First-principles data

PdY3Ge2 in Pnma by r2SCAN → calculated band gap 0.00 eV
InAsSe3 in C2/m by GW (G₀W₀@r2SCAN) → calculated band gap 1.20 eV
CsNdS2 in R-3m by HSE06 (remark: 4f levels left out) → calculated band gap 3.00 eV
Sr3MnO5 in I4/mcm by HSE06 → calculated band gap 2.82 eV